Calculated properties

AlSnN2H (space group P-6m2), point defect Sn(Al)⁰, periodic cell with 30 atoms / PBEsol / theoretical highest occupied to lowest unoccupied eigenvalue gap: 0.000 eV
Mg2STe (space group P3m1), point defect V(Mg)⁰ (next to 1 S and 3 Te), periodic cell with 36 atoms / r²SCAN / theoretical highest occupied to lowest unoccupied eigenvalue gap: 0.000 eV
InS, point defect Ge(In) in a sheet, 5.56% Ge substitution / HSE06 (remark: doubtful: the step to a band edge, which was taken from another method's bands, may not hold here) / theoretical highest occupied to lowest unoccupied eigenvalue gap: 0.227 eV
Al2NP (space group R3m), Si substituting for P, 1 in 7 / PBE / theoretical highest occupied to lowest unoccupied eigenvalue gap: 0.000 eV
HfTiS4 (space group P-3m1), Sn substituting for Ti, 1 in 4 / rev-vdW-DF2 / theoretical highest occupied to lowest unoccupied eigenvalue gap: 0.000 eV
B20 CoSi (space group P2_13), point defect Au(Co), 1/16 substitution / PBE / theoretical highest occupied to lowest unoccupied eigenvalue gap: 0.000 eV
CdHg3Zn2Te6 (space group P3m1), point defect V(Hg)⁰ (site 1 of 3), periodic cell with 36 atoms / AM05 / theoretical highest occupied to lowest unoccupied eigenvalue gap: 0.000 eV
cubic Ag2O, point defect Cl(O), 1/8 substitution / PBEsol / theoretical highest occupied to lowest unoccupied eigenvalue gap: 0.000 eV